{"formula": "VSn₂NbSe₈", "sg": "P2/m", "case": "lattice fixed to that of VSn₂NbS₈", "xc": "PBE+D3(BJ)", "D(E) averaged from about 0.4 eV below to about 0.4 eV above EF [states/eV per atom]": 0.386, "DOS spin polarization near EF [%]": 20.26, "max. atomic spin moment ms [μ_B]": 1.138}
{"formula": "hcp copper", "xc": "PW91", "D(E) averaged from about 0.2 eV below to about 0.2 eV above EF [states/eV per atom]": 0.334, "mean Fermi velocity ⟨vF⟩ [10⁵ m/s]": 9.565}
{"formula": "SnTiSe4", "sg": "I-4", "xc": "DFT (r2SCAN)", "E_form [eV/atom]": -0.71}
{"formula": "K₄AgCl₅", "sg": "Immm", "xc": "DFT (PBE)", "ρ [g/cm³]": 2.445, "⟨dNN⟩ [Å]": 3.029, "length of lattice vector a [Å]": 4.357, "cell length b [Å]": 6.294, "lattice parameter c [Å]": 21.87, "mean bond length between the K site and its 6 nearest neighbours [Å]": 3.152}